First-principles data

HSE06 hybrid DFT gives the oxygen vacancy with an added chlorine atom near the interface of Al2O3 deposited on Al0.25Ga0.75N(0001) (Al0.25Ga0.75N(0001)/a-Al2O3, Ga face, interface 1, distance 0.8 Å into a-Al2O3) (remark: one site in one model; a nearby site is lower; a lower state of another sort isn't counted; a lower structure may be missing; not checked against measurements) a binding energy (BE) relative to gas-phase atomic Cl (EF − E_VBM = 0 in Al0.25Ga0.75N, positive means bound) of 0.41 eV and an Eb vs. free Cl atom (EF = Ev + Eg/2 in Al0.25Ga0.75N, > 0 if bound) of 2.27 eV.